Computed values

We ran PBEsol ΔSCF on r2SCAN geometries on the carbon–nitrogen complex (C_i–N_Si) in silicon-I (charge -1, atom: N with 3 Si at 1.76 to 1.78 Å, part of the defect) (remark: such values missed their lab check; one k-point can split like atoms by about 0.3 eV) and found that its N 1s core-level binding energy shift relative to substitutional N on the Si site in charge state -1 is -0.21 eV.
When an N atom (bonded to 2 C and Ta; N-C 1.44 Å, N-Ta 2.06 Å) of intact adsorbed Ta(NMe2)5 on pristine TiN(100) (adsorbate coverage of 0.86 per nm²) is calculated with RPBE ΔSCF on r2SCAN+rVV10 geometries (remark: not checked against measurements; the hole is probably overscreened in this small cell; a charge-transfer final state, so the main line may lie higher), the core-level N 1s binding-energy shift (relative to N bonded to 2 C and Ta in gaseous Ta(NMe2)5, 1.45, 1.45 and 1.98 Å from its heavy neighbours, after adding the adsorbate-free surface's work function) is -2.27 eV.
When an N atom (bonded to N, and to Ru of the surface) of intact adsorbed N2 on pristine RuAl(110) (adsorbate coverage of 1.00 per nm²) is calculated with PBEsol ΔSCF on r2SCAN+rVV10 geometries (remark: not checked against measurements), the ΔBE(N 1s) relative to N-bonded N in N2 gas, after adding the adsorbate-free surface work function Φ is -4.79 eV.
When an N atom (in C6H18HfN3; bonded to 2 C and Hf; accepting an H bond from O; one of 3 alike) of the adsorbed product of the step O-H* + Hf(NMe2)4 → O-Hf(NMe2)3* + HNMe2 on 4H-SiC(0001), with one OH on each top Si atom (coverage 1.02 per nm²) is calculated with r2SCAN ΔSCF on r2SCAN+rVV10 geometries (remark: not checked against measurements; an idealized termination; the product may have lower forms), the ΔEB(N 1s) vs. N bonded to 2 C and 1 Hf in Hf(NMe2)4(g) is -0.68 eV, the initial-state contribution to the N 1s core-level shift relative to N bonded to 2 C and Hf in gas-phase Hf(NMe2)4 is 0.37 eV and the core-hole screening contribution to the N 1s core-level shift with respect to N bound to 2 C and Hf in gas-phase TDMAH is -1.05 eV.
When an N atom (bonded to N, and to Ru of the surface) of intact adsorbed N2 on pristine ruthenium (0001) substrate (adsorbate coverage of 0.99 per nm²) is calculated with RPBE ΔSCF on r2SCAN+rVV10 geometries (remark: not checked against measurements), the ΔBE(N 1s) relative to N-bonded N in N2 gas, after adding the adsorbate-free surface work function Φ is -4.69 eV.
When an N atom (bonded to 2 C and Si, and to Si of the surface) of intact adsorbed SiMe3(NMe2) on CoSi2(111) (bare, Si-Co-Si termination) (adsorbate coverage of 0.91 per nm²) is calculated with PBEsol ΔSCF on r2SCAN+rVV10 geometries (remark: not checked against measurements), the N 1s BE shift from N attached to 2 C and one Si in TMSDMA vapor, after addition of the adsorbate-free substrate's work function is 1.04 eV.
When an N atom (bonded to 2 C and Si, and to Zr of the surface) of intact adsorbed SiMe3(NMe2) on bare (-111) surface of monoclinic ZrO2 (adsorbate coverage of 0.75 per nm²) is calculated with PBEsol ΔSCF on r2SCAN+rVV10 geometries (remark: not checked against measurements), the N 1s binding energy shift vs. N bound to 2 C and Si in gas-phase DMATMS is 0.45 eV.
We ran PBEsol ΔSCF on r2SCAN+rVV10 geometries on an N atom (bonded to H and 2 C, and to Mo of the surface) of intact adsorbed pyrrole on pristine molybdenum (110) substrate (adsorbate coverage of 0.89 per nm²) (remark: not checked against measurements) and found that its core-level N 1s binding-energy shift (relative to N bonded to H and 2 C in gaseous pyrrole, after adding the adsorbate-free surface's work function) is -1.58 eV.
When an N atom (bonded to 4 Ga at 1.94 to 1.99 Å; 1.3 Å into the Al0.25Ga0.75N from the interface at the metal face (0001) of Al0.25Ga0.75N) in a stack of SiO2/Al0.25Ga0.75N system (polar Al0.25Ga0.75N orientations) is calculated with r2SCAN ΔSCF on HSE06 geometries (remark: atoms' shifts narrowly missed their lab check; one small model of the interface), the nitrogen 1s binding energy minus its average over the interior of the Al0.25Ga0.75N is -0.08 eV.
We ran PBEsol ΔSCF on r2SCAN+rVV10 geometries on an N atom (in C10H18HfNO; bonded to 2 C and Hf) of the adsorbed product of the step O-Hf(C5H5)(NMe2)2* + iPrOH → O-Hf(C5H5)(NMe2)(OiPr)* + HNMe2 (earlier: HfCp(NMe2)3 binds at O-H and loses NMe2 as HNMe2) on α-cristobalite SiO2(101) surface with 4.9 single silanol groups per nm² (adsorbate coverage of 0.61 per nm²) (remark: not checked against measurements; the product may have lower forms) and found that its ΔEB(N 1s) relative to N bound to one Hf and 2 C in gaseous (C5H5)Hf[N(CH3)2]3 is 0.16 eV.
When an N atom (in C4H11HfN2; bonded to 2 C and Hf, and to Hf of the surface; N-C 1.46 to 1.48 Å, N-Hf 2.15 Å, N-surface Hf 2.27 Å) of the adsorbed product of the step O-Hf(NMe2)3* → O-Hf(NMe2)(NMeCH2)* + HNMe2 (earlier: Hf(NMe2)4 binds at O-H and loses NMe2 as HNMe2) on monoclinic HfO2(-111) hydroxylated to 2.3 bridged and 2.3 terminal OH groups/nm² (adsorbate coverage of 0.76 per nm²) is calculated with PBEsol ΔSCF on r2SCAN+rVV10 geometries (remark: not checked against measurements; the product may have lower forms), the ΔEB(N 1s) vs. N bonded to 2 C and 1 Hf in Hf(NMe2)4(g) is -0.12 eV.
We ran r2SCAN ΔSCF on r2SCAN+rVV10 geometries on an N atom (in C5H4N; bonded to 2 C, and to Ir of the surface) of reacted pyridine (split into C5H4N (on Ir and O) and H (on Ir)) on (111) surface of iridium with 25% of its fcc hollows occupied by oxygen in a 2×2 superstructure (adsorbate coverage of 0.98 per nm²) (remark: not checked against measurements; other products may be lower) and found that its core-level N 1s binding-energy shift (relative to N bonded to 2 C in gaseous pyridine, after adding the adsorbate-free surface's work function) is -0.04 eV, its initial-state part of the N 1s shift (relative to N bonded to 2 C in gaseous pyridine, after adding the adsorbate-free surface's work function) is 2.85 eV and its final-state (screening) part of the N 1s shift (relative to N bonded to 2 C in gaseous pyridine, after adding the adsorbate-free surface's work function) is -2.89 eV.
We ran HSE06 ΔSCF on r2SCAN geometries on Si on Al's site in wurtzite AlN [P63mc] (charge +1, atom: N with 1 Si at 1.78 Å and 3 Al at 1.94 to 1.95 Å, 1.8 Å from the defect) (remark: such values missed their lab check) and found that its ΔEB(N 1s) relative to the perfect crystal is 1.24 eV.
We ran r2SCAN ΔSCF on HSE06 geometries on an N atom (bonded to 3 Si at 1.71 to 1.72 Å; 3.0 Å into the amorphous Si4O5N2 from the interface) in a stack of Si4O5N2 on Si(001) (remark: atoms' shifts narrowly missed their lab check; one small model of the interface) and found that its ΔBE(N 1s) vs. the amorphous Si4O5N2 interior mean is -0.35 eV.
We ran r2SCAN ΔSCF on the oxygen–magnesium complex (O_N–Mg_Si) in beta-silicon nitride [P63/m] (charge -1, on the N site with 3 Si at 1.73 Å, atom: N with 2 Si at 1.65 Å and 1 Mg at 1.93 Å, 1.9 Å from the defect) (remark: such values missed their lab check) and found that its ΔEB(N 1s) relative to the same site in the perfect lattice is -2.14 eV, its N 1s core-level shift with respect to the site-averaged pristine bulk value is -2.04 eV, its initial-state component of the nitrogen 1s XPS chemical shift, referenced to the same crystallographic site in the defect-free host is -2.17 eV and its final-state contribution to the N 1s core-level shift relative to the same site in the perfect crystal is 0.03 eV.
When an N atom (bonded to 1 H at 1.03 Å, 2 Si at 1.84 to 2.10 Å and 1 Ga at 2.03 Å; 3.4 Å from the defect's centre; 1.4 Å into the amorphous Si3N4 from the interface at the Ga face (0001) of GaN) at a Ga dangling bond (backed by three N) (charge -1; 0.5 Å into the GaN from the interface at the Ga face (0001) of GaN) in a stack of Si3N4/GaN system (polar GaN orientations) is calculated with HSE06 ΔSCF (remark: atoms' shifts narrowly missed their lab check; one small model of the interface; the defect has rebonded away from its first site), the N 1s core-level shift relative to the same atom in the defect-free structure is -1.11 eV.
We ran HSE06 ΔSCF on r2SCAN geometries on zirconium substituting for gallium (Zr_Ga) in wurtzite gallium nitride [P63mc] (charge +1, atom: N with 3 Ga at 1.97 Å and 1 Zr at 2.06 Å, 2.1 Å from the defect) (remark: such values missed their lab check) and found that its ΔEB(N 1s) relative to the perfect crystal is 0.41 eV.
When an N atom (bonded to 2 H and N, and to Si of the surface) of intact adsorbed N2H4 on bare NiSi(010), in the setting Pnma, whose b is the shortest axis (coverage 0.89 per nm²) is calculated with RPBE ΔSCF on r2SCAN+rVV10 geometries (remark: not checked against measurements; the thin slab distorts; the surface is metastable, as it has a lower form; at best metastable, as a reacted form is lower), the vacuum-referenced N 1s binding-energy shift (work function of the adsorbate-free surface added) vs. gas-phase N2H4 (N bonded to 2 H and N) is 0.08 eV.
We ran r2SCAN ΔSCF on r2SCAN+rVV10 geometries on an N atom (bonded to 2 C and Zr) of intact adsorbed Zr(NEtMe)4 on pristine MgO(100) (adsorbate coverage of 0.71 per nm²) (remark: not checked against measurements) and found that its N 1s core-level shift with respect to N bound to 2 C and Zr in gaseous Zr(NEtMe)4 is -0.90 eV, its initial-state part of the N 1s shift (relative to N bonded to 2 C and Zr in gaseous Zr(NEtMe)4) is -0.14 eV and its final-state (screening) part of the N 1s shift (relative to N bonded to 2 C and Zr in gaseous Zr(NEtMe)4) is -0.76 eV.
We ran PBEsol ΔSCF on r2SCAN+rVV10 geometries on an N atom (bonded to 2 C and Si, and to Ta of the surface; one of 2 alike) of intact adsorbed SiMe2(NMe2)2 on adsorbate-free cubic-phase TaN(100) with structural distortion (adsorbate coverage of 0.65 per nm²) (remark: not checked against measurements; the thin slab distorts; the surface is metastable, as it has a lower form; partly dissociated, with a bond stretched by over 18%; the slab is probably too thin, so it may be 0.4 eV off; the hole is probably overscreened in this small cell) and found that its EB(N 1s) + Φ(adsorbate-free surface) − EB(N 1s, N bonded to 2 C and Si in SiMe2(NMe2)2 gas) is -0.93 eV.
When the hydrogen–nitrogen complex (H_i–N_O) in α-alumina [R-3c] (charge 0, atom: N with 1 H at 1.02 Å and 4 Al at 1.88 to 2.03 Å, part of the defect) is calculated with r2SCAN ΔSCF (remark: such values missed their lab check), the N 1s core-level binding energy shift relative to substitutional N on the O site in charge state -1 is 2.73 eV, the initial-state contribution to the N 1s core-level shift relative to substitutional N on the O site in charge state -1 is 2.48 eV and the core-hole screening contribution to the N 1s binding-energy shift with respect to substitutional N_O with charge -1 is 0.25 eV.
We ran HSE06 ΔSCF on an N atom (bonded to 2 Si at 1.72 Å and 1 Ga at 1.89 Å; 4.9 Å from the defect's centre; 1.1 Å into the amorphous Si3N4 from the interface at the metal face (0001) of Al0.25Ga0.75N) at interstitial H (charge -1; 4.9 Å into the amorphous Si3N4 from the interface at the metal face (0001) of Al0.25Ga0.75N) in a stack of Si3N4/Al0.25Ga0.75N system (polar Al0.25Ga0.75N orientations) (remark: atoms' shifts narrowly missed their lab check; one small model of the interface; includes this model's interface dipole) and found that its N 1s CLS vs. the mean BE in the defect-free Al0.25Ga0.75N interior is -0.81 eV.
We ran RPBE ΔSCF on r2SCAN+rVV10 geometries on an N atom (in H3NSi3; bonded to 3 Si, and to Rh of the surface) of reacted trisilylamine (split into H3NSi3 (on Rh) and 6 × H (on Rh)) on bare Rh(111) (coverage 1.01 per nm²) (remark: not checked against measurements; other products may be lower) and found that its N 1s chemical shift from nitrogen bonded to 3 Si in the free SiH3(NSi2H6) molecule, vacuum-referenced by adding the adsorbate-free surface's work function is -1.75 eV.
When the oxygen–nitrogen complex (O_C–N_C) in cubic C (carbon) [Fd-3m] (charge -1, atom: N with 3 C at 1.44 to 1.46 Å, part of the defect) is calculated with HSE06 ΔSCF on r2SCAN geometries (remark: such values missed their lab check), the N 1s core-level binding energy shift relative to substitutional N on the C site in charge state +1 is -5.20 eV.